Calculated properties

a-GaZnO (Ga:Zn = 1:5), Ga atom (bonded to 4 O; 3.78 Å from the defect) at an O vacancy with one H 2.3 Å away (charge -1; as H on metal; the missing O was bonded to 1 Ga and 3 Zn; the metals nearest to the vacant site are Zn at 1.3 Å, Ga at 1.5 Å, Zn at 2.0 Å, Zn at 2.4 Å and Zn at 3.5 Å) / r²SCAN (remark: such values missed their lab check; a learned potential made the glass; metals trap two of the electrons, and in HSE06 such forms are almost never as stable as charge +1; the sign means little, as η is near 1) / quadrupole coupling C_Q of ⁷¹Ga -13.6 MHz / field-gradient asymmetry η 0.92
GaAl3P4 in P-43m, interstitial Au, an ordered alloy, in the growth that favours it most, with chemical potentials relative to the elements of 0 eV for Au / r²SCAN with HSE06 band edges (remark: a lower state may be missing; not checked against measurements) / formation energy with Fermi level at valence band top (charge +2) 1.44 eV / formation energy with Fermi level at valence band top (charge +1) 1.36 eV / formation energy with Fermi level at valence band top (charge 0) 2.99 eV / formation energy with Fermi level at valence band top (charge -1) 4.71 eV / formation energy with Fermi level in mid gap 2.51 eV
4H-SiC, aluminum replacing silicon (AlSi), 4H polytype, charge 0, spin 1/2, on the hexagonal site of Si, about C1 symmetry, nucleus: C with 4 Si at 1.89 to 1.90 Å, 6.25 Å from the atom with the most spin / PBEsol on HSE06 geometries (remark: the cell is far too small for this state; sensitive to the k-mesh; rough, as it's sensitive to the k-mesh) / isotropic ¹³C hyperfine coupling a 1.95 MHz / axial ¹³C hyperfine coupling b (A∥ = a + 2b) 3.74 MHz
iodine-doped SnO₂ (space group P42/mnm) with 2.08% of the oxygen substituted (1.1×10²¹ dopant atoms/cm³), neutral-dopant supercell, cell held at the pristine r2SCAN lattice, mirror-only site symmetry, spin-orbit coupling omitted / TASK on r²SCAN geometries (remark: not checked against measurements; another form is close in energy, and other methods may prefer it) / calculated mean energy of the impurity band in the gap (above the valence band edge) 0.29 eV / calculated bottom of the impurity band in the gap (above the valence band edge) 0.14 eV / calculated top of the impurity band in the gap (above the valence band edge) 0.44 eV / filling of the impurity band in the gap 100 % / share on I of the impurity band in the gap 26 % / share on I's neighbors of the impurity band in the gap 4 %
cyclopentadienyl (C5H5) on platinum (111) / RPBE//rev-vdW-DF2 (remark: the same calculation in rev-vdW-DF2 missed its lab check) / formation energy (against CH4(g) and H2(g)) 5.93 eV
zincite (ZnO), ruthenium replacing zinc (RuZn), total magnetization (μB): 5 for q = +1, 4 for q = 0 / DD-r²SCAN / mass-weighted displacement ΔQ between the charge states (+1/0) 1.60 amu^½ Å / largest displacement of an atom between the charge states (+1/0) 0.13 Å
amorphous indium gallium zinc oxide with an atomic ratio of In:Ga:Zn = 4:1:1, metal atom (of those within 4 Å) whose 1s level changes most at an O vacancy (charge +2) / HSE06 ΔSCF on r²SCAN geometries (remark: not checked against measurements; a learned potential made the glass; some sites include a lasting rearrangement of the glass) / scatter (1σ) of the core-level Zn 2p binding-energy shift (over 7 sites where that is Zn) 0.23 eV
C in Fd-3m, #227, scandium at a substitutional site (ScC), charge -1, atom: C with 3 C at 1.48 Å and 1 Sc at 1.91 Å, 1.9 Å from the defect / r²SCAN ΔSCF (remark: such values missed their lab check; one k-point can split like atoms by about 0.3 eV) / core-level C 1s binding-energy shift (relative to the perfect crystal) -3.59 eV / initial-state part of the C 1s shift (relative to the perfect crystal) -3.50 eV / final-state (screening) part of the C 1s shift (relative to the perfect crystal) -0.09 eV